First-principles data

DFT (r2SCAN) predicts that an O atom (bonded to 1 In, 1 Ga and 2 Zn; 3.45 Å from the defect) at interstitial H (charge -1; as a hydroxyl; nearest metals Zn at 2.4 Å, Zn at 2.4 Å, Zn at 2.6 Å, In at 2.6 Å and In at 2.7 Å) in amorphous In-Ga-Zn oxide (In:Ga:Zn = 3:1:2) (remark: not checked against measurements; a learned potential made the glass; it may ionize in a larger cell; metals trap two of the electrons, and in HSE06 such forms are almost never as stable as charge +1; without the cell's charged background, about 0.2 eV higher per unit of positive charge; with the core hole its sign may differ) has an initial-state oxygen 1s core-electron binding energy minus its mean value in the film without defects of 0.45 eV and a defect-induced initial-state shift in the O 1s binding energy of the same atom of 0.08 eV. DFT (LDA) predicts that monoclinic (P21/c) ZrO2 with Si on 6.25% of the cation sites, with the dopants filling adjacent cation planes in turn, normal to the polar phase's b axis (stress-free, Zr30Si2O64 cell) has an average low-frequency dielectric constant at constant strain of 18.6, a smallest principal component of the clamped static dielectric tensor of 15.9, a middle eigenvalue of the static dielectric tensor at fixed strain of 19.0 and a greatest principal value of the static relative permittivity tensor at zero strain change of 21.1. transition-state theory on ωB97M-V//PBE0-D3(BJ) predicts that the gas-phase reaction TaO(NMe2)3 → Ta(O)H(NMe2)2 + MeN=CH2 (remark: not checked against measurements) has a decadic logarithm of k∞ in s⁻¹ at a temperature of 200 °C of -8.4, a decadic logarithm of k∞ in s⁻¹ at a temperature of 300 °C of -4.6 and a decadic logarithm of k∞ in s⁻¹ at a temperature of 400 °C of -1.9. ωB97M-V/SMD//B3LYP-D4 with no outer waters predicts that the formation of [Ni(NH3)4(H2O)2]²⁺ from [Ni(NH3)3(H2O)3]²⁺ and NH3 in aqueous solution with release of H2O (remark: this method missed its lab check; the method's mean absolute error on like measurements is 8.1 log units) has a binding constant expressed as log10 K at 25 °C of 3.8 and a standard reaction Gibbs energy at 25 °C of -21.5 kJ/mol. HISS gives a N_{i} center in α-quartz O2Si (spin magnetic moments of 1 and 0 μB in charge states 0 and -1, respectively) a mass-weighted atomic displacement between the relaxed 0 and -1 charge states of 6.75 amu^½ Å and a maximum displacement of any atom between the q = 0 and q = -1 geometries of 0.48 Å. r2SCAN+rVV10 predicts that a surface Si atom (bonded to 3 Si, and to Al of the adsorbate; 0.4 Å below the adsorbate-free surface's top heavy atom) beside intact adsorbed AlMeCl2 on bare Si(100) in the p(2×2) buckled-dimer reconstruction (0.85 nm⁻² coverage) (remark: at best metastable, as a reacted form is lower) has a smallest bond length d(Si–Si) of 2.34 Å, a longest Si–Si bond length of 2.39 Å and a length of the Si-Al bond to the adsorbed species of 2.43 Å. B3LYP-D4/C-PCM with no outer waters gives the neutral complex [Ni(CH2N5)2(H2O)4] in water (octahedral, triplet, ligand bound by 2 ring N; ligand, in any protonation state: 5-aminotetrazolate) a max. harmonic vib. freq. of 3826 cm-1. optB88-vdW//rev-vdW-DF2 gives CHCHCHCHCH* → CHCHCHCHC* + H* on Ru(10-11) (remark: the same calculation in rev-vdW-DF2 missed its lab check) an activation energy from the adsorbed reactant of 0.28 eV. LAK + Landauer transport gives the fcc Ir(111) / CsCl-type NiAl(110) junction (listed from the bottom up, matched at 13:7 surface cells, strained by up to 1.4%, close-packed rows parallel) (remark: the same calculation in r2SCAN missed its lab check on sharp joins of pure metals; an idealized interface) a specific resistance of 0.773 fΩ m², a mean electron reflectivity seen from the lower Ir of 65.2 %, a ⟨R⟩ from the top NiAl side of 36.0 % and a ballistic Landauer conductance per unit area of 0.6541 ×10¹⁵ S/m². DD-RSH-CAM predicts that a Ta_{Sr} center in cubic perovskite O3SrTi (remark: this charge state isn't settled) has a nearest-neighbor Ta-O distance (charge state +3) of 1.97 Å, an off-center displacement of Ta (charge state +3) of 0.63 Å, a nearest-neighbor Ta-O distance (charge state +2) of 1.89 Å and an off-center displacement of Ta (charge state +2) of 0.98 Å. scalar-relativistic PBE0 gives an isolated pair of neutral In and Bi atoms (lowest electronic state found, relative to the separate atoms) (remark: not checked against measurements; lacks spin-orbit coupling, which matters here) a two-body interaction energy at 1.2 Å separation of 146.1 eV, a two-body interaction energy at 1.3 Å separation of 94.36 eV, a two-body interaction energy at 1.4 Å separation of 61.35 eV, a two-body interaction energy at 1.5 Å separation of 40.03 eV, a two-body interaction energy at 1.6 Å separation of 26.10 eV and a two-body interaction energy at 1.8 Å separation of 10.76 eV. a collision-limit estimate on r2SCAN-D4//PBE0-D3(BJ) predicts that the gas-phase reaction AlMe2(iBu) → AlMe2 + iBu (remark: not checked against measurements) has an upper-limit estimate of log10(k_∞ / s⁻¹) at T = 200 °C of -13.8, an upper-limit estimate of log10(k_∞ / s⁻¹) at T = 300 °C of -7.9 and an upper-limit estimate of log10(k_∞ / s⁻¹) at T = 400 °C of -3.9. r2SCAN+rVV10 gives the reaction Cl* + H* → HCl(g) (recombinative desorption) at an adatom and the nearest rest atom (N-H and Ga-Cl) on otherwise H-terminated GaN(0001)-(2×2) with N adatoms (in-plane supercell area 1.05 nm²) (remark: not checked against measurements) a reaction energy with products at infinite separation of 4.60 eV. PBE0-D3(BJ) gives the gas-phase reaction AlH2(NMe2) → AlH2 + NMe2 (remark: not checked against measurements) an enthalpy of bond dissociation at 298 K of 378.1 kJ/mol and a reaction entropy at a temperature of 298 K and a pressure of 1 bar of 180 J/(mol K). HSE06 on r2SCAN+rVV10 geometries gives Ba:ZrO2 in the antipolar Pbca phase, 3.12 cation% Ba, with compensating V_O on 1.56% of O sites (epitaxially strained to the (001) plane of the polar phase at +3% biaxial strain, in its own lowest-energy orientation, single Zr31BaO63 SQS) (remark: not checked against measurements) a calculated VBM–CBM gap (counting any defect levels) of 5.23 eV. DFT (r2SCAN) gives Pt (Fm-3m) (sheared along [001] on (110), cell otherwise free to relax) (remark: a lower, probably false magnetic state was set aside; past the first instability in r2SCAN) an interatomic distance of the Pt-Pt neighbours stretched most by the load at 7% strain in shear of 2.871 Å, an interatomic distance of the Pt-Pt neighbours stretched most by the load at 10.5% strain in shear of 2.925 Å, an interatomic distance of the Pt-Pt neighbours stretched most by the load at 12.2% strain in shear of 2.955 Å, an interatomic distance of the Pt-Pt neighbours stretched most by the load at 13.1% strain in shear of 2.970 Å, an interatomic distance of the Pt-Pt neighbours stretched most by the load at 14% strain in shear of 2.986 Å and an interatomic distance of the Pt-Pt neighbours stretched most by the load at 15.8% strain in shear of 3.019 Å. PBE0-D3(BJ)/SMD//B3LYP-D4 predicts that the aqueous cleavage of the Si-O bond of Si(CH3)2(CH2OC(O)(C(CH3)(=CH2)))-OCH2CH3 by acid hydrolysis with H3O⁺ (3 further explicit waters, etchant at 1 mol/L, associative path) (remark: this method missed its lab check) has a G_rel of the reactant complex (RC) at 25 °C, with the infinitely separated reactants set to zero of 12.7 kJ/mol, a first transition-state free energy with respect to infinitely separated reactants (silicon–oxygen bond formation and hydrogen transfer, 25 °C) of 69.3 kJ/mol, a ΔG(separated reactants → intermediate adduct) at 25 °C of 58.4 kJ/mol, a Gibbs free energy of TS2 (Si–O bond cleavage with H transfer) relative to the separated reactants at 25 °C of 67.3 kJ/mol and a ΔG(separated reactants → product complex) at 25 °C of 10.3 kJ/mol. DFT (r2SCAN) gives an Al_{i} center in ferroelectric LiO3Ta (R3c) (remark: the guest may have taken a host atom's site) a nearest-neighbor Al-O distance (charge state +3) of 1.89 Å. LAK ΔSCF on r2SCAN geometries gives a Ga atom (neighbours O at 1.85, 1.85 and 1.87 Å; H at 1.61 Å; nearest metal Zn at 2.93 Å; 1.61 Å from the defect) at an O vacancy holding one H (charge -1; as H on metal; the missing O was bonded to 1 Ga and 2 Zn; nearest metals Ga at 1.7 Å, Zn at 1.9 Å, Zn at 2.1 Å, Ga at 3.2 Å and Ga at 3.6 Å) in amorphous InGaZnO4 (remark: not checked against measurements; a learned potential made the glass; it may ionize in a larger cell; metals trap two of the electrons, and in HSE06 such forms are almost never as stable as charge +1; without the cell's charged background, about 0.2 eV higher per unit of positive charge) a core-electron binding energy shift ΔCEBE of Ga 2p from the Ga mean in the defect-free film of -0.04 eV. ωB97X-D3(BJ) gives gaseous Rh(C5Me5)(CO)⁻ (doublet, anion of: carbonyl(pentamethylcyclopentadienyl)rhodium) a distance from the Rh centre to the nearest ligand C atom of 1.804 Å, a max. central atom-ligand distance d(Rh-C) of 2.336 Å and a C-Rh-C5Me5 angle of 151 degrees. CCSD(T)//ωB97X-D3(BJ) gives dissociative electron capture by gaseous BF(NH2)2 to give B(NH2)2⁻ and atomic fluorine (remark: not checked against measurements) a thermochemical onset at 0 K of 7.07 eV. scalar-relativistic PBE0 predicts that an isolated neutral H–Si atom pair (lowest-energy state found, with respect to the isolated atoms) (remark: not checked against measurements) has a two-body interaction energy at 0.05 Å separation of 2939.2 eV, a two-body interaction energy at 0.07 Å separation of 1894.5 eV, a two-body interaction energy at 0.1 Å separation of 1145.1 eV, a two-body interaction energy at 0.125 Å separation of 811.7 eV, a two-body interaction energy at 0.15 Å separation of 600.1 eV and a two-body interaction energy at 0.2 Å separation of 358.1 eV. r2SCAN+rVV10//rev-vdW-DF2 gives loss of one Cl atom from adsorbed SiClOH to the surface, forming SiOH* and Cl*, on Si-terminated Mo3Si(110) (remark: not checked against measurements) a reaction energy at infinite separation of the adsorbed species of 0.09 eV. B3LYP-D4/C-PCM with 12 explicit outer waters gives [TeOF2(OH)3]⁻ dissolved in water (octahedral, S = 0) an average Te–F bond length of 1.985 Å, a mean Te–O(oxido) bond length of 1.855 Å, an average Te–O distance to the hydroxo ligands of 1.964 Å, a H-bond count with outer waters (solute as donor) of 3 and a H-bond count with outer waters (solute as acceptor) of 5. DFT (PBEsol) gives N4Si3 (P63/m) (beta-Si3N4 lattice, stretched by the same strain along two orthogonal axes in (0001), thickness free to change) an average biaxial true stress at 12% equibiaxial strain of 42.8 GPa, an average biaxial true stress at 13.1% equibiaxial strain of 43.1 GPa, an average biaxial true stress at 14% equibiaxial strain of 43.0 GPa, an average biaxial true stress at 15% equibiaxial strain of 41.3 GPa and an average biaxial true stress at 16% equibiaxial strain of 34.9 GPa. r2SCAN+rVV10//rev-vdW-DF2 gives dissociation of adsorbed CH3NCH2 into CH2NCH2* and H* on Si-terminated t-WSi2(112) (tetragonal) (remark: the same calculation in rev-vdW-DF2 missed its lab check; the surface itself rearranges) an activation energy from the adsorbed reactant of 0.68 eV. PBE0-D3(BJ)/SMD//B3LYP-D4 with 12 explicit outer waters predicts that the ligand substitution reaction [Cr(H2O)6]³⁺ + C2H7NO → [Cr(C2H7NO)(H2O)5]³⁺ + H2O in water (ligand, in any protonation state: ethanolamine) (remark: the same calculation in ωB97M-V/SMD missed its lab check; the method's mean absolute error on like measurements is 2.2 log units) has a binding constant expressed as log10 K at 25 °C of 2.3. RPBE on rescaled rev-vdW-DF2 geometries gives In in place of one Cu atom 2.1 Å below the Cu(111) surface (remark: the same calculation in rev-vdW-DF2 missed its lab check on pure metals) a substitution energy of In for Cu (In referenced to gas-phase InH3 minus 3/2 H2, Cu to solid Cu) of -1.24 eV and an energy of the impurity at this site relative to the same kind of site 4.1 Å deep (negative means more stable here) of 0.05 eV. harmonic transition-state theory on rev-vdW-DF2 predicts that the elementary step C2H2_ad → 2 CH_ad on Rh(111) with an I precoverage of 4.0 × 10¹⁴ atoms/cm² (slab cell with a surface area of 1.01 nm²) (remark: this method missed its lab check on clean surfaces' barriers; only an estimate, as no saddle converged) has a log10 k_f(200 °C) in s⁻¹ of 7.8, a log10 k_f(300 °C) in s⁻¹ of 8.7, a log10 k_f(400 °C) in s⁻¹ of 9.3 and a log10 of the reverse rate coefficient in s⁻¹ per surface site at 300 °C, for unit coverages of the reacting species of 4.3. HSE06 ΔSCF gives a Si atom (bonded to 4 O at 1.61 to 1.64 Å; 0.6 Å into the amorphous SiO2 from the interface) in a stack of m-HfO2(001) on a-SiO2 (remark: atoms' shifts narrowly missed their lab check; one small model of the interface; the frozen core made Si's shifts 12% too large in test molecules) a ΔE_B(Si 2p) referenced to the average line position inside the a-SiO2 layer of -0.56 eV. DFT (PBEsol) predicts that titanium atoms randomly occupying aluminum lattice sites in intermetallic TiAl (P4/mmm) (Al-site fraction 24%, overall site fraction 11.8/100) has a smallest nearest-neighbour separation between aluminum atoms of 2.78 Å, a closest Al···Ti contact of 2.75 Å and a smallest nearest-neighbour separation between titanium atoms of 2.71 Å. rev-vdW-DF2//r2SCAN+rVV10 gives the reaction C6H5S* + H2O → PhSH + OH* at a full inhibitor layer of benzenethiol (bound by PhSH + OH* → C6H5S* + H2O; 4.2 per nm²) on amorphous HfO2 with 6.7 OH per nm² (1.19 nm² cell) (remark: r2SCAN+rVV10 missed its lab check on layers' densities and losses; one patch of a glass that a learned potential made) a reaction energy with the products still adsorbed, referenced to the separated reactants of -0.74 eV, a reaction energy including product desorption, relative to the separated reactants of 0.00 eV and a ΔE_des (gaseous product) of 0.74 eV.